Calculations on KCO2H [Cmcm, no. 63] ((100)-plane biaxial strain: +2%, cell clamped out of plane) with r²SCANh yield a calculated smallest direct gap of 5.816 eV and a median energy of the optical transitions of 14.22 eV.
Calculations on ZrPt2Se6 [C2/m] (+2.4% biaxial strain in the (001) plane) with evGW0@PBEsol yield a calculated smallest direct gap of 1.239 eV.